Simulation summary

Formula & Functional & Remark & ν$_{TO}$(Γ) [cm⁻¹] \\
\hline
manganese metatitanate-I & PBE+U & the highest polar mode's & 657 \\